PBEsol run on ordered GaP0.6As0.2Sb0.2 (space group Cm), neutral missing Ga atom (v_Ga) (site 5 of 5), 30-atom host supercell finished: computed HOMO-LUMO gap = 0.000 eV
PBE+D3(BJ) run on Sb2Se2Te (space group R-3m), neutral missing Te atom (v_Te), 35-atom host supercell finished: computed HOMO-LUMO gap = 0.000 eV
PBE+D3(BJ) run on Bi6Te5Se (space group P3m1), neutral missing Bi atom (v_Bi) (site 6 of 6), 36-atom host supercell (remark: doubtful: the moment doesn't fit the electron count, so bands are partly filled on this k-mesh) finished: computed HOMO-LUMO gap = 0.000 eV
PBE run on Si4CGe3 (space group Pm), S substituting for C (site 2 of 2), 1 in 4 finished: computed HOMO-LUMO gap = 0.000 eV
WC run on SrAgAs (space group P63/mmc) finished: computed HOMO-LUMO gap = 0.000 eV
PBE run on Ge9Si5 (space group Cm), As substituting for Si (site 2 of 5), 1 in 15 (remark: doubtful) finished: computed HOMO-LUMO gap = 0.000 eV
PBE run on Cs2Ni3Se4 (space group Fmmm), neutral Ni self-interstitial (Ni_i), 36-atom host supercell (remark: doubtful: the moment doesn't fit the electron count, so bands are partly filled on this k-mesh) finished: computed HOMO-LUMO gap = 0.000 eV
r²SCAN+D4 run on CdHgSeTe (space group P3m1), Cl substituting for Se, 25% Cl finished: computed HOMO-LUMO gap = 0.000 eV
PBEsol run on zirconium silicon sulfide (space group P4/nmm), neutral S antisite on the Si site (S_Si), 24-atom host supercell finished: computed HOMO-LUMO gap = 0.000 eV
PBE run on indium nitride (space group Cmc21), N-site O (O_N), biaxial ε_∥ = -2.25% on (11-20), doping level 1/16 finished: computed HOMO-LUMO gap = 0.000 eV
LDA run on ordered HfSnS3.5Te0.5 (space group Cm), neutral Te self-interstitial (Te_i), 24-atom host supercell finished: computed HOMO-LUMO gap = 0.000 eV
PBEsol run on Ga5AlP4As2 (space group P3m1), neutral missing P atom (v_P) (site 4 of 4), 36-atom host supercell finished: computed HOMO-LUMO gap = 0.000 eV
PBE0 run on wurtzite CdS (space group P63mc), Au substituting for Cd, under -0.8% of biaxial strain in the (0001) plane, 1 in 18 finished: computed HOMO-LUMO gap = 1.262 eV, total magnetic moment per cell = 1 μ_B, largest single-site spin moment (m_max) = 0.284 μ_B
PBEsol run on ordered HgTe0.25S0.75 (space group P-43m), Te-site Bi (Bi_Te), 1/4 substitution finished: computed HOMO-LUMO gap = 0.000 eV
HSE06 run on Pb3Ti2SnO9 (space group P4mm), neutral H in an interstitial position (H_i), 30-atom host supercell finished: computed HOMO-LUMO gap = 0.784 eV, total magnetic moment per cell = 1 μ_B, largest single-site spin moment (m_max) = 0.251 μ_B
HSE06 run on Sb2TeSe (space group P3m1), neutral Se vacancy (site 3 of 3), 36-atom cell finished: computed HOMO-LUMO gap = 0.086 eV
LDA run on Cd6Se5Te (space group P3m1) finished: computed HOMO-LUMO gap = 0.000 eV
HSE06@PBE run on KNbO3 (space group Amm2), neutral Nb vacancy, 30-atom cell finished: computed HOMO-LUMO gap = 2.770 eV, total magnetic moment per cell = 1 μ_B, largest single-site spin moment (m_max) = 0.241 μ_B
PBE+D3(BJ) run on tellurium-I, substitutional As dopant (As_Te), 1/27 substitution finished: computed HOMO-LUMO gap = 0.000 eV
PBEsol run on Cu2ZnSnS4 (space group I-4), In substituting for Sn, 1 in 4 finished: computed HOMO-LUMO gap = 0.000 eV, computed width of the largest electronic gap close to E_F = 0.207 eV
SCAN run on In3N2As (space group P63mc) finished: computed HOMO-LUMO gap = 0.000 eV
PBEsol run on indium antimonide (space group I-4m2), In-site Pb (Pb_In), 25% Pb doping, +1.5% biaxial strain in the (001) plane finished: computed HOMO-LUMO gap = 0.000 eV
HSEsol run on ordered YNbN2Se0.5S0.5 (space group P-6m2) finished: computed HOMO-LUMO gap = 0.087 eV
HSE06@PBE run on anatase-type zirconia, O-site P (P_O), 1/20 substitution finished: computed HOMO-LUMO gap = 1.892 eV, total magnetic moment per cell = 1 μ_B, largest single-site spin moment (m_max) = 0.264 μ_B